Simulation summary

Within RPBE, CaF2 in Fm-3m (fluorite-type structure, in tension along [111], other stresses relaxed) (remark: the same calculation in r2SCAN missed its lab check; in r2SCAN an instability sets in before the peak) is found to have an ideal tensile strength (first peak of the true stress) of 3.17 GPa. InP in F-43m, #216 (under uniaxial tension along [100], all other stress components relaxed) was studied in r²SCAN (remark: this method missed its lab check), where its ideal tensile strength (first peak of the true stress) equals 20.6 GPa and its ratio of the ideal strength to the Young's modulus equals 0.342. Within HSE06 on r2SCAN geometries, an ordered alloy with Be substituting for 1 of 8 Ga atoms in GaAs in F-43m, #216 (neutral Ga7BeAs8 supercell, space group F-43m, uniaxial tension along [111], all other stress components relaxed) (remark: not checked against measurements; a rough estimate, from a coarse k-mesh; earlier instabilities weren't tested) is found to have an ideal tensile strength (estimated at r2SCAN's peak strain) of 12.5 GPa. Within r²SCAN, Ru2Al3 in I4/mmm, #139 (Os2Al3 structure, under uniaxial tensile stress along [001]) (remark: this method missed its lab check) is found to have an ideal tensile strength (first peak of the true stress) of 17.6 GPa and a ratio of the ideal strength to the Young's modulus of 0.071. Rh in Fm-3m (in tension along [100], other stresses relaxed) was studied in GGA-PBEsol (remark: the same calculation in r2SCAN missed its lab check; in r2SCAN an instability sets in before the peak), where its ideal tensile strength (first peak of the true stress) equals 40.3 GPa. Within r²SCAN, substitutional Ge at the Σ5(210)[001] symmetric tilt grain boundary in fcc Cu (30-site bicrystal (narrowest width 3.6 Å, GBs 12 Å apart) with one Ge per 0.14 nm² of GB, stretched normal to the GB plane at 0 K with the lateral cell vectors frozen) (remark: not checked against measurements; usually a few % past an instability) is found to have an ideal tensile strength (the highest normal stress) of 13.8 GPa. Within HSE06 on r2SCAN geometries, Si in Fd-3m (in tension along [221], other stresses relaxed) (remark: the same calculation in r2SCAN missed its lab check) is found to have an ideal tensile strength (estimated at r2SCAN's peak strain) of 23.4 GPa. Within HSE06 on r2SCAN geometries, C in Fd-3m (under a constant hydrostatic tension of 2 GPa, in tension along [100], other stresses relaxed, stress and strain counted from the hydrostatic state) (remark: not checked against measurements) is found to have an ideal tensile strength (estimated at r2SCAN's peak strain) of 223.3 GPa. Ga2O3 in C2/m, #12 (β-Ga2O3 structure, b < c < a, β = 104°, uniaxial tensile stress along [010]) was studied in r²SCAN (remark: this method missed its lab check; in r2SCAN an instability sets in before the peak), where its ideal tensile strength (first peak of the true stress) equals 24.7 GPa and its ratio of the ideal strength to the Young's modulus equals 0.088. NiSi in Pnma, #62 (MnP-type phase, cell edges b < a < c, stretched along [010] with zero transverse and shear stresses) was studied in r²SCAN (remark: this method missed its lab check; not well converged with the k-mesh, so an early peak may not be real), where its ideal tensile strength (first peak of the true stress) equals 15.8 GPa and its ratio of the ideal strength to the Young's modulus equals 0.166. WSi2 in I4/mmm, #139 (C11b phase, tensile loading in the [100] direction at a fixed hydrostatic pressure of −2 GPa, remaining stresses relaxed, stress and strain measured from the hydrostatically loaded crystal) was studied in RPBE (remark: not checked against measurements; in r2SCAN an instability sets in before the peak), where its ideal tensile strength (first peak of the true stress) equals 32.5 GPa and its engineering tensile strain at the peak stress equals 15 %. Within GGA-PBEsol, ZnO in P63mc, #186 (hexagonal wurtzite, tensile loading parallel to [0001], cell otherwise free to deform) (remark: the same calculation in r2SCAN missed its lab check) is found to have an ideal tensile strength (first peak of the true stress) of 27.2 GPa. the O interstitial at the Σ3 [1-10](111) symmetrical tilt boundary of bcc Mo (30-site bicrystal (narrowest width 4.5 Å, GBs 14 Å apart) with one O per 0.17 nm² of GB, stretched normal to the GB plane at 0 K with the lateral cell vectors frozen) was studied in RPBE (remark: not checked against measurements; usually a few % past an instability), where its ideal tensile strength (the highest normal stress) equals 17.5 GPa. Within r²SCAN, Ge in Fd-3m, #227 (under uniaxial tension along [221], all other stress components relaxed) (remark: this method missed its lab check) is found to have an ideal tensile strength (first peak of the true stress) of 14.4 GPa and a ratio of the ideal strength to the Young's modulus of 0.100. Within GGA-PBEsol, Ir in Fm-3m, #225 (under uniaxial tension along [210], all other stress components relaxed) (remark: the same calculation in r2SCAN missed its lab check; in r2SCAN an instability sets in before the peak) is found to have an ideal tensile strength (first peak of the true stress) of 33.9 GPa. BAs in F-43m (in tension along [111], other stresses relaxed) was studied in RPBE (remark: the same calculation in r2SCAN missed its lab check), where its ideal tensile strength (first peak of the true stress) equals 24.8 GPa.